DFT results

compound & space group & theory & result \\
\hline
Cs2LaCuCl6 & Fm-3m & r2SCAN+rVV10 & band centre from the valence band top (filled shells, Cu 3d) -0.52 eV; electrons per atom (filled shells, Cl 3p) 5.5; band centre from the valence band top (filled shells, Cl 3p) -3.92 eV \\
triclinic Tl(H2S)(SH) & #2 & r2SCAN+rVV10 & band centre from the valence band top (filled shells, S 3p) -2.84 eV \\
triclinic C26H24Cl6Ga2P2 & #2 & r2SCAN+rVV10 & band centre from the valence band top (filled shells, H 1s) -5.03 eV; electrons per atom (filled shells, Cl 3p) 5.5; band centre from the valence band top (filled shells, Cl 3p) -1.70 eV \\
orthorhombic RbLuZnTe2S & #63 & r2SCAN+rVV10 & band centre from the valence band top (filled shells, Zn 3d) -7.12 eV; electrons per atom (filled shells, Te 5s) 1.8; band centre from the valence band top (filled shells, Te 5s) -10.60 eV; electrons per atom (filled shells, Te 5p) 4.8; band centre from the valence band top (filled shells, Te 5p) -1.93 eV; electrons per atom (filled shells, S 3p) 5.0 \\
monoclinic KCeAgSe3 & #11 & r2SCAN+rVV10 & band centre from the valence band top (filled shells, Ce 4f) -1.21 eV; electrons per atom (filled shells, Se 4p) 4.6; band centre from the valence band top (filled shells, Se 4p) -2.12 eV \\
Rb6GaAs3 & P21/m & r2SCAN+rVV10 & band centre from the valence band top (filled shells, As 4s) -9.39 eV; electrons per atom (filled shells, As 4p) 4.5; band centre from the valence band top (filled shells, As 4p) -1.02 eV \\
monoclinic Rb2Au2ThSe4 & #12 & r2SCAN+rVV10 & band centre from the valence band top (filled shells, Th 5f) -1.84 eV; electrons per atom (filled shells, Se 4p) 4.7; band centre from the valence band top (filled shells, Se 4p) -2.88 eV \\
KPuSnCl6 & P42nm & r2SCAN+U & band centre from the valence band top (filled shells, Sn 5s) -4.79 eV; electrons per atom (filled shells, Sn 5p) 1.2; electrons per atom (filled shells, Cl 3p) 5.5; band centre from the valence band top (filled shells, Cl 3p) -2.66 eV \\
triclinic KInGe2Cl8 & #2 & r2SCAN+rVV10 & band centre from the valence band top (filled shells, Ge 4s) -5.04 eV; electrons per atom (filled shells, Ge 4p) 1.6; electrons per atom (filled shells, Cl 3p) 5.4; band centre from the valence band top (filled shells, Cl 3p) -1.90 eV \\
orthorhombic In5Se5Br & #31 & r2SCAN+rVV10 & band centre from the valence band top (filled shells, Br 4p) -3.04 eV \\
CsTmMnTe3 & Cmcm & r2SCAN+rVV10 & band centre from the valence band top (filled shells, Te 5s) -10.40 eV; electrons per atom (filled shells, Te 5p) 4.8; band centre from the valence band top (filled shells, Te 5p) -1.85 eV \\
trigonal Rb3CaGe2Cl9 & #164 & r2SCAN+rVV10 & band centre from the valence band top (filled shells, Cl 3p) -3.11 eV \\
CsLaIn2Br6 & R3 & r2SCAN+rVV10 & band centre from the valence band top (filled shells, In 5s) -2.26 eV; electrons per atom (filled shells, In 5p) 0.9; electrons per atom (filled shells, Br 4p) 5.4; band centre from the valence band top (filled shells, Br 4p) -2.22 eV \\
CsLiPuBr6 & P-31c & r2SCAN+U & band centre from the valence band top (filled shells, Br 4p) -1.00 eV \\
orthorhombic Cs3Pb2I4Cl3 & #44 & r2SCAN+rVV10 & band centre from the valence band top (filled shells, I 5p) -1.56 eV; electrons per atom (filled shells, Cl 3p) 5.6; band centre from the valence band top (filled shells, Cl 3p) -2.58 eV \\
monoclinic PdPuCl6 & #12 & r2SCAN+rVV10 & band centre from the valence band top (filled shells, Cl 3p) -2.73 eV \\
triclinic RbAs2S4 & #2 & r2SCAN+rVV10 & band centre from the valence band top (filled shells, S 3p) -2.63 eV \\
orthorhombic CsAgUSe3 & #63 & r2SCAN+rVV10 & band centre from the valence band top (filled shells, U 5f) -0.92 eV; electrons per atom (filled shells, Se 4p) 4.6; band centre from the valence band top (filled shells, Se 4p) -2.74 eV \\
tvalchrelidzeite (Hg3SbAsS3) & - & r2SCAN+rVV10 & band centre from the valence band top (filled shells, As 4s) -10.41 eV; electrons per atom (filled shells, As 4p) 4.0; band centre from the valence band top (filled shells, As 4p) -2.36 eV; electrons per atom (filled shells, S 3p) 4.8; band centre from the valence band top (filled shells, S 3p) -2.64 eV \\
cubic ordered AlSb0.125As0.875 & #216 & r2SCAN & band centre from the valence band top (filled shells, As 4s) -10.90 eV; electrons per atom (filled shells, As 4p) 3.9; band centre from the valence band top (filled shells, As 4p) -2.73 eV \\
orthorhombic Ba11InAs9 & #45 & r2SCAN+rVV10 & band centre from the valence band top (filled shells, As 4s) -9.37 eV; electrons per atom (filled shells, As 4p) 4.7; band centre from the valence band top (filled shells, As 4p) -1.36 eV \\
triclinic TlHg2InCl4 & #1 & r2SCAN+rVV10 & band centre from the valence band top (filled shells, In 5s) -8.54 eV; electrons per atom (filled shells, In 5p) 1.3; electrons per atom (filled shells, Cl 3p) 5.4; band centre from the valence band top (filled shells, Cl 3p) -3.80 eV \\
rhombohedral Cu6PS5Br & #161 & r2SCAN & band centre from the valence band top (filled shells, Br 4p) -3.48 eV \\
Cs2AgCmBr6 & Fm-3m & r2SCAN+rVV10 & band centre from the valence band top (filled shells, Cm 5f) -2.34 eV; electrons per atom (filled shells, Br 4p) 5.5; band centre from the valence band top (filled shells, Br 4p) -2.09 eV \\